DFT results

TMS-functionalized α-cristobalite SiO2(101) with 2.4 O-TMS and 2.4 OH per nm², O atom (in O2; bonded to O, and to Si of the surface) of reacted O2 (turned into CH3O2 (with CH3 from the slab, on Si)), coverage 0.61 per nm² by r²SCAN ΔSCF on r²SCAN+rVV10 geometries (remark: its lab check passed, but had no case like this; one of several forms of this termination; other products may be lower; less sure, as electrons probably drifted into a level that the hole pulls down) => O 1s core-level binding energy (CLBE, from the surface's pre-adsorption vacuum level, aligned to one measured peak) 537.95 eV, O 1s BE shift from the substrate signal 0.69 eV, final-state (screening) contribution to the O 1s binding energy shift from the substrate line -0.45 eV